DFT results

We ran r2SCAN on ABW-type CsAlSiO4 and found that its hole mass along the b-axis is 2.9 mₑ, its c-axis hole effective mass is 3.3 mₑ and its m_h* along a is 3.9 mₑ.

We ran r²SCAN+rVV10 on rhombohedral Fr3Cu3Sb2 (space group R-3m) and found that its valence-band hole effective mass within the ab plane is 1.1 mₑ and its c-axis hole effective mass is 0.71 mₑ.

When trigonal Na3LuBr6 (space group P-31c) is calculated with r²SCAN+rVV10, the valence-band hole effective mass within the ab plane is 6.5 mₑ and the c-axis hole effective mass is 2.8 mₑ.

When AgNpTiO6 (space group P-31c) is calculated with r2SCAN, the valence-band hole effective mass within the ab plane is 2.0 mₑ and the c-axis hole effective mass is 9.9 mₑ.

When triclinic C8H8Cl2N4 (space group P-1) is calculated with r²SCAN+rVV10, the hole mass 20° off the (010) normal is 2.3 mₑ, the m_h at 6° to [100] is 3.6 mₑ and the hole effective mass perpendicular to the ab plane is 7.2 mₑ.

We ran r²SCAN+U+rVV10 on trigonal HgNi2I6 (space group P-31m) and found that its valence-band hole effective mass within the ab plane is 1.1 mₑ and its c-axis hole effective mass is 2.3 mₑ.

When tetragonal CaCePa2O8 (space group I-4m2) is calculated with r2SCAN, the valence-band hole effective mass within the ab plane is 1.7 mₑ and the c-axis hole effective mass is 1.7 mₑ.

When monoclinic BaPd(SO4)2 (space group C2/m) is calculated with r2SCAN, the hole mass along the b-axis is 1.9 mₑ.

We ran r²SCAN+rVV10 on triclinic C13H10BrN5O8 (space group P1) and found that its m_h at 2° to [100] is 1.5 mₑ and its hole mass 2° off the (010) normal is 19 mₑ.

We ran r²SCAN+rVV10 on orthorhombic FrK3S2 (space group Pmc2_1) and found that its c-axis hole effective mass is 2.4 mₑ, its m_h* along a is 2.8 mₑ and its hole mass along the b-axis is 4.5 mₑ.

We ran r2SCAN on monoclinic KC4O2F2 (space group P2/c) and found that its valence-band hole effective mass at an angle of 4° to c is 16 mₑ, its hole mass along the b-axis is 16 mₑ and its effective hole mass along a direction tilted 4° from the normal to the b–c plane is 49 mₑ.

We ran r2SCAN on ZnMnSe2 (space group P3m1) and found that its valence-band hole effective mass within the ab plane is 3.2 mₑ and its c-axis hole effective mass is 1.7 mₑ.

We ran r²SCAN+U on monoclinic CaVAs2O7 (space group P2_1/c) and found that its hole mass along the b-axis is 7.3 mₑ and its m_h* along a is 10 mₑ.

We ran r²SCAN+rVV10 on monoclinic Rb2Cd2PdCl8 (space group C2/m) and found that its valence-band hole effective mass at an angle of 15° to c is 7.8 mₑ, its effective hole mass along a direction tilted 15° from the normal to the b–c plane is 14 mₑ and its hole mass along the b-axis is 15 mₑ.

When monoclinic LiSrIBr2 (space group P2_1/m) is calculated with r²SCAN+rVV10, the hole mass along the b-axis is 5.2 mₑ, the hole effective mass at 10° from the c* axis is 11 mₑ and the m_h at 10° to [100] is 19 mₑ.

We ran r2SCAN on CaMg(AsO4)F (space group C2/c) and found that its effective hole mass along a direction tilted 10° from the normal to the b–c plane is 4.2 mₑ, its hole mass along the b-axis is 7.1 mₑ and its valence-band hole effective mass at an angle of 10° to c is 9.1 mₑ.

When tetragonal AgZnPS4 (space group I-4) is calculated with r2SCAN, the valence-band hole effective mass within the ab plane is 1.4 mₑ and the c-axis hole effective mass is 0.86 mₑ.

We ran r²SCAN+rVV10 on Cs4RbBr5 (space group Immm) and found that its hole mass along the b-axis is 3.2 mₑ, its m_h* along a is 6.8 mₑ and its c-axis hole effective mass is 7.2 mₑ.

We ran r²SCAN+rVV10 on triclinic C9H14Cl4 (space group P-1) and found that its m_h at 10° to [100] is 12 mₑ and its valence-band hole effective mass at an angle of 10° to c is 30 mₑ.

We ran r²SCAN+rVV10 on triclinic C5H4Br13Cu5N (space group P-1) and found that its hole effective mass at 9° from the b axis is 3.0 mₑ and its hole effective mass at 10° from the c* axis is 15 mₑ.

When monoclinic RaFe2Se3 (space group Pm) is calculated with r²SCAN+rVV10, the c-axis hole effective mass is 1.3 mₑ, the hole mass along the b-axis is 7.4 mₑ and the hole effective mass perpendicular to the bc plane is 9.6 mₑ.

We ran r2SCAN on Nd2MgRuO6 (space group P21/c) and found that its hole mass along the b-axis is 2.5 mₑ, its valence-band hole effective mass at an angle of 4° to c is 3.8 mₑ and its effective hole mass along a direction tilted 4° from the normal to the b–c plane is 34 mₑ.

We ran r²SCAN+U+rVV10 on monoclinic MgV2Cl6 (space group C2/m) and found that its hole mass along the b-axis is 7.3 mₑ and its m_h at 3° to [100] is 14 mₑ.

When orthorhombic Ba2BeO3 (space group Cmce) is calculated with r2SCAN, the m_h* along a is 0.80 mₑ, the c-axis hole effective mass is 6.7 mₑ and the hole mass along the b-axis is 11 mₑ.